First-principles data

ordered Ta₀.₅Nb₀.₅P (#5) | LAK (remark: doubtful: it includes the strain energy of another functional's geometry) | energy of formation: -0.98 eV/atom